DFT results

Formula & Space group & System & Method & Average distance from each atom to its closest neighbor [angstrom] & Slab thickness d between the centres of the outermost atoms [angstrom] & Shortest nearest-neighbor distance [angstrom] \\
\hline
ilmenite-type magnesium metastannate (11-20) & - & slab thickness = 10.6 Å & PBEsol & 2.015 & 10.02 & 1.912 \\
ordered In0.5Ga0.5P (11-20) & P3m1, No. 156 & slab thickness = 10.0 Å & r2SCAN & 2.389 & 8.625 & 2.299 \\